DFT results

alpha-quartz SiO2 [P3221, trigonal], Ge dopant on a Si site complexed with an As dopant on a Si site, charge 0, spin 1/2, about C1 symmetry, nucleus: O with 1 Si at 1.62 Å and 1 As at 1.74 Å, 1.74 Å from the atom with the most spin by PBEsol on HSE06 geometries (remark: this charge is never the stable one) => isotropic hyperfine interaction with the oxygen-17 nucleus -58.0 MHz, anisotropic ¹⁷O hyperfine coupling constant b (A∥ = a + 2b) -4.87 MHz, ¹⁷O quadrupolar coupling constant CQ -7.55 MHz, Voronoi spin population of the atom 0.031 electrons
the gas-phase dissociation IrH3⁺ → IrH2⁺ + H by ωB97M-V//ωB97X-D3(BJ) (remark: not checked against measurements) => dissociation energy at 0 K 3.01 eV
gas-phase formation of CF3⁺ from Te(CF3)⁺ by elimination of atomic Te by ωB97M-V//ωB97X-D3(BJ) (remark: not checked against measurements) => dissociation energy at 0 K 1.85 eV
gas-phase dissociation AlMe2(NEtMe) → AlMe(NEtMe) + CH3 by ωB97M-V//ωB97X-D3(BJ) (remark: not checked against measurements) => 0 K bond dissociation energy 3.70 eV
polar orthorhombic (Pca21) Hf0.5Zr0.5O2 with Sc on 12.5% of the cation sites and compensating vacancies on 3.12% of the O sites, (111) film at -2% biaxial strain, one quasi-random Hf14Zr14Sc4O62 cell, single domain, axis 1 the long one and 3 along the polarization as counted from fluorite by r2SCAN (remark: not checked against measurements; the polar phase is strongly distorted; functionals disagree widely) => effective thin-film piezoelectric coefficient d33,f (substrate-clamped, along the surface normal) -2.49 pm/V
the gas-phase ion-pair formation e⁻ + GeMeF → GeF⁺ + CH3⁻ + e⁻ by B2GP-PLYP-D3(BJ)//ωB97X-D3(BJ) (remark: not checked against measurements) => 0 K thermochemical threshold energy 10.26 eV
amorphous Si3N4 with surface densities of 4.3 NH2 and 4.3 NH per nm², RuO4 adsorbed on a full inhibitor layer of trichloro(propyl)silane (bound by Si(nPr)Cl3 + H* → SiC3H7Cl2* + HCl; 2.6 per nm²), less one molecule per cell,, 1.16 nm² cell by transition-state theory on rev-vdW-DF2//r2SCAN+rVV10 (remark: not checked against measurements; one patch of a glass that a learned potential made; the slab has a lower form; with estimated vibrations) => Arrhenius Ea for molecular desorption at 250 °C 0.29 eV, lg(k_des/s⁻¹), molecular desorption, T = 150 °C 11.9, lg(k_des/s⁻¹), molecular desorption, T = 250 °C 12.6, lg(k_des/s⁻¹), molecular desorption, T = 350 °C 13.0
H-terminated Si(100)-(2×1), one H per dimer atom, etch step H2O2(g) → H2O (near the surface, with no covalent bond to it) + O (on its neighbour Si and a further Si), with the surface's Si-Si parted (the first reaction of H2O2 near the Si-Si back bond of (*Ge)(*Si)(*SiH)SiH; Ge in place of one of the site's Si neighbours), 1.18 nm² cell by r2SCAN+rVV10 => ΔE_ZPE for the barrier measured from the adsorbed state -0.06 eV, zero-point energy correction to the transition-state energy, relative to the separated reactants -0.03 eV, ZPE correction to E_ads before reaction 0.03 eV, zero-point vibrational energy correction to the reaction energy, separated reactants to product 0.05 eV
P42/nmc-phase ZrO2 with 6.25% La and 6.25% Al cation substitution, compensated by vacancies on 3.12% of the O sites, stress-free, one quasi-random Zr28La2Al2O62 cell by r2SCAN+rVV10 (remark: the tetragonal cell is distorted, and is tetragonal only on average) => density (ρ) 5.937 g/cm3, effective polar optical phonon frequency 278 cm-1
a-In–Ga–Zn–O with cation ratio In:Ga:Zn = 1:1:2, O atom (bonded to 2 In, 1 Ga and 1 Zn; 3.53 Å from the defect) at an O vacancy holding one H (charge -1; as H on metal; the missing O was bonded to 2 In and 2 Zn; nearest metals In at 1.7 Å, Zn at 1.9 Å, Zn at 2.0 Å, Zn at 2.6 Å and Zn at 3.3 Å) by r2SCAN (remark: not checked against measurements; a learned potential made the glass; it may ionize in a larger cell; metals trap two of the electrons, and in HSE06 such forms are almost never as stable as charge +1; includes a lasting rearrangement of the glass; without the cell's charged background, about 0.2 eV higher per unit of positive charge; with the core hole its sign may differ) => initial-state contribution to the O 1s binding energy shift from the average over O atoms in the defect-free film 0.34 eV, initial-state O 1s core-level binding energy shift relative to the same atom in the defect-free structure -0.03 eV
gas-phase dissociation ZnH(SiMe3)⁻ → ZnH⁻ + SiMe3 by ωB97M-V//ωB97X-D3(BJ) (remark: not checked against measurements; the ion is at best metastable) => dissociation energy at 0 K 1.94 eV
SiH3OH(a) → SiH2OH(a) + H(a) on the Mo(111) facet by rev-vdW-DF2 (remark: it probably has a faster way to split) => r(Si···H) of the scissile bond in the transition structure 2.11 Å, magnitude of the imaginary frequency at the transition state in the rigid-slab approximation 265 cm-1, net Bader charge of the adsorbate at the transition state -0.76 e, zero-point energy contribution to the forward activation barrier -0.02 eV